compound, symmetry, functional, binding energy per atom relative to free atoms (SOC included) [eV/atom], measured
HfZr₂N₄, Cmcm, DFT-r2SCAN, 6.96, -
iridium(III) sulfide (Ir₂S₃), Pbcn, DFT-r2SCAN, 4.81, cohesive energy 5.06 eV per atom
Ca₃Ta₂O₈, C2/c, DFT-r2SCAN, 6.66, -
NaTaCl6, P21/c, r²SCAN+rVV10, 3.88, -